We ran r²SCAN on an In atom (bonded to 6 O at 2.12 to 2.19 Å) in amorphous In-Ga oxide (In:Ga = 3:1) (defect-free, quenched sample 8) (remark: such values missed their lab check, which had only other elements; a learned potential made the glass; the sign means little, as η is near 1) and found that its ¹¹⁵In quadrupolar coupling constant C_Q is 85 MHz and its EFG asymmetry parameter η is 0.94.
We ran r²SCAN on HSE06 geometries on the (C(N)–C(N)) defect complex in AlN (aluminum nitride) (charge -1, spin 1/2, about Cs symmetry, nucleus: Al with 3 N at 1.89 to 1.92 Å and 1 C at 1.92 Å, 1.92 Å from the atom with the most spin, mean of 2 alike) and found that its ²⁷Al C_Q is -6.20 MHz and its Voronoi atomic spin population ρ is 0.021 electrons.